Simulation summary

* SnGe5Si2 (R3m): r²SCAN wavenumber of the lowest-lying optical phonon at the Brillouin zone centre (negative if imaginary) 51.76 1/cm
* Rh4Ni (I4/m), at 5 GPa: r²SCAN (remark: without LO-TO splitting) highest Γ-point phonon frequency 242 1/cm